Simulation summary

initially bare TiN(100) surface with N replaced by 2 O (2.8 per nm²), recoil ejection of O from the surface, outward normal impulse on an outermost oxygen atom bound to 1 surface titanium atom, recoil energy 8.519 eV, one trajectory in a 0.71 nm² simulation cell at 0 K by r²SCAN molecular dynamics => E_kin,⊥ of the O atom at 5.66 fs 5.73 eV, E_kin,⊥ of the O atom at 12.96 fs 3.40 eV, E_kin,⊥ of the O atom at 20.58 fs 2.29 eV, E_kin,⊥ of the O atom at 31.89 fs 1.46 eV, E_kin,⊥ of the O atom at 45.88 fs 1.03 eV, E_kin,⊥ of the O atom at 59.19 fs 0.85 eV